| formula | functional | remark | electron barrier [eV] | hole barrier [eV] |
|---|---|---|---|---|
| Ia-3 lanthanum oxide (110) with a P-3m1 titanium ditelluride (0001) overlayer | r²SCAN+rVV10 with HSE06 band edges | this method failed a lab check: a barrier's change between two metals on one substrate | 4.01 | 0.898 |
| Pmmn CuTe(001) on F-43m ZnTe(110) | r²SCAN+rVV10 with HSE06 band edges | this method failed a lab check: a barrier's change between two metals on one substrate | 1.46 | 0.571 |